| compound | symmetry | method | energy of formation [eV per atom] |
|---|---|---|---|
| AgIn3 | P-3m1 | r2SCAN meta-GGA | 0.04 |